Q: What does PBEsol ΔSCF on r²SCAN+rVV10 geometries give for a C atom (in a molecule with no bond to the surface; bonded to H and 2 C) of intact adsorbed hexafluoroacetylacetone (enol) on amorphous SiO2 with 4.1 Si-CH3 per nm² (coverage 0.69 per nm²) (remark: its lab check passed, but had no case like this; one small patch, and a learned potential made the glass; at best metastable, as a reacted form is lower)?
A: The C 1s binding energy (referenced to the vacuum level of the adsorbate-free surface, calibrated to one measured line) is 290.46 eV.

Task: estimate the r2SCAN result for polar orthorhombic (Pca21) ZrO2 with Y on 6.25% of the cation sites and compensating vacancies on 1.56% of the O sites ((111) film at 0% biaxial strain, one quasi-random Zr30Y2O63 cell, single domain, axis 1 the long one and 3 along the polarization as counted from fluorite) (remark: not checked against measurements).
Answer: elastic tensor component C11 338 GPa, elastic tensor component C22 374 GPa, elastic tensor component C33 374 GPa, elastic tensor component C23 125 GPa, elastic tensor component C13 104 GPa and elastic tensor component C12 135 GPa

Q: What does rev-vdW-DF2 give for the reaction Ir(CH2CHCHCH2)(Cp)* → Ir(cyclo[CCHCHCHCH])(CH2CHCHCH2)* + H* on Ir(211) (remark: the barrier may be far too high, as the path may not begin at the reactant's lowest pose; DFT didn't follow the whole path)?
A: The breaking C-H bond distance at the TS is 1.11 angstrom, the imaginary frequency of the transition state (magnitude, rigid slab) is 43 1/cm, the net adsorbate charge at the transition state from Bader analysis is -0.15 e and the ZPE correction to the forward barrier is -0.05 eV.

Task: estimate the CCSD(T)//ωB97X-D3(BJ) result for the gas-phase dissociative ionization e⁻ + OSiMe3 → Si(O)Me2 + CH3⁺ + 2 e⁻ (parent molecule: trimethylsiloxyl radical) (remark: not checked against measurements).
Answer: thermochemical threshold Eth(0 K) 10.82 eV

Task: estimate the PBE0-D3(BJ)//ωB97X-D3(BJ) result for the gas-phase dissociative electron attachment e⁻ + ZnMe(NiPr2) → ZnMe⁻ + NiPr2 (remark: not checked against measurements).
Answer: thermochemical threshold Eth(0 K) 2.20 eV

Task: estimate the transition-state theory on optB88-vdW//r²SCAN+rVV10 result for (cyclopentadienyl)tris(dimethylamido)hafnium adsorbed on a full inhibitor layer of butanoic acid (bound by nPrCOOH → C4H7O2* + ½ H2; 6.3 per nm²), less one molecule per cell, on Ru(0001) (clean surface) (1.57 nm² cell, gas at 10 Pa) (remark: not checked against measurements; with estimated vibrations).
Answer: log10(equilibrium coverage) of the molecularly adsorbed species at 250 °C, as a fraction of sites and with reactions neglected -8.1

Q: What does r²SCAN+rVV10 give for an S atom (in SH; bonded to H, and to Hf of the surface; accepting an H bond from O) of reacted H2S (split into SH (on Hf) and H (on O)) on bare monoclinic HfO2(001) (coverage 0.95 per nm²) (remark: the surface is metastable, as it has a lower form; other products may be lower)?
A: The r(S-H) is 1.35 angstrom, the r(S_ads–Hf_surf) is 2.51 angstrom, the H···A distance as acceptor A in O–H···A is 2.47 angstrom and the height z (z = 0 at the top heavy atom of the adsorbate-free surface) is 1.0 angstrom.

Task: estimate the r2SCAN result for an O atom (bonded to 1 In and 2 Ga; to 1 In, 2 Ga and 1 Zn without the defect; 3.84 Å from the defect) at interstitial H (charge -1; as a hydroxyl; nearest metals Ga at 2.4 Å, In at 2.6 Å, Ga at 2.7 Å, Ga at 2.9 Å and Zn at 3.1 Å) in amorphous InGaZnO4 (cooled at 3 K/ps) (remark: such values missed their lab check; a learned potential made the glass; metals trap two of the electrons, and in HSE06 such forms are almost never as stable as charge +1; the sign means little, as η is near 1).
Answer: electric quadrupole coupling constant C_Q of the O-17 nucleus 4.85 MHz and electric-field-gradient (EFG) asymmetry η 0.97

Task: estimate the LDA result for wurtzite AlN ((0001) film at +2% biaxial strain) (remark: not checked against measurements).
Answer: lattice constant a 3.150 angstrom and c 4.880 angstrom

Task: estimate the PBE0-D3(BJ)//ωB97X-D3(BJ) result for the gas-phase ion-pair formation e⁻ + Si(SH)4 → Si(SH)3⁺ + SH⁻ + e⁻ (remark: not checked against measurements).
Answer: thermochemical threshold Eth(0 K) 8.17 eV

Task: estimate the r²SCAN + Landauer transport result for the bcc W(001)/F (8.3 atoms/nm²)/bcc W(001) interface (listed from the bottom up, close-packed rows parallel) (remark: this method missed its lab check on sharp joins of pure metals; an idealized interface; it has moments that may be an artifact).
Answer: specific resistance (resistance × area) 1.67 fΩ m², mean reflection coefficient for electrons 59.6 % and area-normalised Landauer conductance, G/A 0.3578 ×10¹⁵ S/m²

Q: What does r²SCAN+rVV10//rev-vdW-DF2 give for the cyclic surface species cyclo[CH₂CH₂CH₂CHCH] on the mixed aluminum/cobalt-terminated CoAl(110) face (remark: the same calculation in rev-vdW-DF2 missed its lab check; the slab's lower magnetic state isn't used)?
A: The E_ads (negative if bound) is -1.65 eV and the formation energy w.r.t. CH₄(g) + H₂(g) is 3.78 eV.

Task: estimate the PBE0-D3(BJ)/SMD//B3LYP-D4 result for the aqueous cleavage of the Ge-F bond of Ge(OH)3-F by OH⁻ (3 further explicit waters, etchant at 1 mol/L, associative path) (remark: this method missed its lab check).
Answer: activation free energy at 25 °C (largest rise from the reactants or any earlier minimum) 26.9 kJ mol⁻¹ and per-bond log10 TST rate (rate in s⁻¹) for 1 M etchant at T = 25 °C 8.1

Q: What does RPBE on rescaled r²SCAN geometries give for S bound to the Ni vacancy in NiSi in #62 (S next to 4 Si and 1 Ni, including the vacancy's formation, S taken from S2 gas, removed Ni referred to the pure element) (remark: not checked against measurements)?
A: The solution energy E_sol excluding zero-point energy is 2.91 eV and the energy of dissolution (r2SCAN ZPVE included) is 2.94 eV.

Q: What does r²SCAN+rVV10 give for TiBr4 adsorbed on bare anatase TiO2(101) (coverage 0.86 per nm², intact) (remark: not checked against measurements)?
A: The adsorption energy E_ads (negative = exothermic) is -1.76 eV.

Task: estimate the ωB97X-D3(BJ) result for the gas-phase ligand exchange Ru(EtCp)2 + Al(CH3)3 → Ru(EtCp)(CH3) + Al(EtCp)(CH3)2.
Answer: new Ru–C bond length in the first product 2.06 angstrom, MBO(Ru–C) for the new bond in the first product 0.93, Hirshfeld stockholder charge on the first product's ruthenium atom 0.36 e, r(Al–C) for the bond formed in the second product 2.25 angstrom, MBO(Al–C) for the new bond in the second product 1.87 and Al Hirshfeld charge (product 2) 0.48 e

Q: What does scalar-relativistic MP2 give for a free pair of neutral sulfur and tin atoms (lowest electronic state found, relative to the separate atoms) (remark: not checked against measurements)?
A: The two-body interaction energy at 0.25 Å separation is 8465.8 eV, the two-body interaction energy at 0.3 Å separation is 5653.6 eV, the two-body interaction energy at 0.35 Å separation is 3891.1 eV, the two-body interaction energy at 0.4 Å separation is 2728.5 eV, the two-body interaction energy at 0.45 Å separation is 1972.7 eV and the two-body interaction energy at 0.5 Å separation is 1466.2 eV.

Q: What does harmonic transition-state theory on optB88-vdW//rev-vdW-DF2 give for MoOCl₄(ads) → MoCl₄(ads) + O(ads) on Si-terminated tetragonal MoSi₂(112) (remark: the same calculation in rev-vdW-DF2 missed its lab check on barriers; the surface itself rearranges; an earlier saddle may be higher; it probably has a faster way to split; only an estimate, as no saddle converged; further bonds break past the saddle)?
A: The decadic logarithm of the forward rate coefficient in s⁻¹ at 200 °C is 10.5, the decadic logarithm of the forward rate coefficient in s⁻¹ at 300 °C is 10.8, the decadic logarithm of the forward rate coefficient in s⁻¹ at 400 °C is 11.0, the log10 of the reverse rate constant in s⁻¹ at 300 °C, per site at unit coverages is 7.4 and the log10 of the reactive sticking probability at 300 °C is 0.0.

Task: estimate the rev-vdW-DF2 result for loss of one I atom from adsorbed AlCl₃I to the surface, forming AlCl₃* and I*, on Al-terminated CuAl₂(001) (θ phase) (remark: this method puts whole depositions too far uphill).
Answer: reaction energy for separately adsorbed reactants and products -0.17 eV

Q: What does ωB97M-V//ωB97X-D3(BJ) give for the gas-phase dissociative electron attachment e⁻ + SeCl(SMe) → Se(SMe)⁻ + Cl (remark: not checked against measurements)?
A: The thermochemical threshold Eth(0 K) is 0.57 eV.

Q: What does r²SCAN-D4//ωB97X-D3(BJ) give for gaseous SrI (name: strontium monoiodide) (remark: not checked against measurements; probably a little low, as the bonds to iodine come out too short)?
A: The E(neutral) − E(anion) at the anion's equilibrium geometry is 1.06 eV.

Q: What does rev-vdW-DF2 give for SiBr₂I(ads) → SiBr₂(ads) + I(ads) on Si-terminated C54-phase TiSi₂(111)?
A: The breaking Si-I bond distance at the TS is 3.21 angstrom, the imaginary frequency of the transition state (magnitude, rigid slab) is 34 1/cm, the net adsorbate charge at the transition state from Bader analysis is -0.58 e and the ZPE correction to the forward barrier is -0.01 eV.

Task: estimate the CCSD(T)//ωB97X-D3(BJ) result for the gas-phase DEA channel SbO₂(OH) + e⁻ → SbO₂⁻ + OH (remark: not checked against measurements).
Answer: thermochemical threshold Eth(0 K) -0.61 eV

Q: What does RPBE//r²SCAN+rVV10 give for the etch step (*N)2(*NH)Si(NH2) + HF(g) → (*N)2SiF(NH2)···*NH2 (HF adding across the Si-N back bond (to *NH)) on amorphous Si3N4 with 4.3 NH2 and 4.3 NH per nm² (at the Si that starts bonded to N at 1.71, N at 1.71, N at 1.81 and N at 1.85 Å, 1.16 nm² cell) (remark: not checked against measurements; its edge-sharing tetrahedra may be unusually reactive; one patch of a glass that a learned potential made; one site of one small amorphous model; other bonds change too; the surface is metastable, as it has a lower form)?
A: The product energy relative to the separated reactants is -2.54 eV.